Computed values

r2SCAN meta-GGA run on LiDyS2 (R-3m) finished: electronic contribution to the dielectric constant = 5.38, lattice contribution to the static dielectric constant = 13.4, real part of the refractive index = 2.32, linear birefringence = 0.209, normal-incidence reflectivity from ε∞ = 0.158, αe = 11.5 Å³ per formula unit
r2SCAN meta-GGA run on HgBeS2 (Pna2_1) finished: εs = 13